First-principles data

Formula  Symmetry  System  Method  Remark  Result
CuNpSe₂  P2₁/c  -  DFT-HSE06  -  calculated smallest valence-to-conduction band separation at the same k-point 1.28 eV; calculated electronic band gap E_g with SOC included 1.11 eV
double perovskite Sr2AlTaO6  Fm-3m  -  DFT-r2SCAN  without LO-TO splitting  highest optical phonon frequency at Γ 868 cm^-1
orthorhombic CaTiO₃  -  -  r2SCAN, harmonic  -  min. optical phonon freq. at Γ (DFT-r2SCAN, neg. if imag.) -33 cm^-1; frequency of the top phonon branch at Γ at the r2SCAN level, ignoring LO-TO splitting 813 cm^-1; lowest r2SCAN phonon frequency at zone-boundary points q = G/2 (negative if imaginary) 50 cm^-1; frequency of the leading phonon instability in r²SCAN (negative, 0 if no mode is unstable) -33 cm^-1; maximum phonon energy ħω_max (r²SCAN) 813 cm^-1
Pr₂NiTiO₆  P2₁/c  (111) face  r2SCAN+U  4f levels left out  ionisation energy 5.95 eV